Q: What does DFT-PBEsol give for Co4TaZrSi4 (No. 12)?
A: The average of the 16 shortest interatomic distances from the Ta site is 2.910 Å.